In2Ga4Te3SSe2 (space group Cm, No. 8); rev-vdW-DF2 (remark: doubtful: it includes the strain energy of another functional's geometry); ΔE_mix vs. Cm InGa2Te2Se and Cm InGa2S2Se 14.54 meV per atom